Calculations on Mo(110) with Pb on 1/4 of the lattice sites of the first layer with RPBE (remark: the added element's arrangement is assumed) yield a WF of 4.03 eV.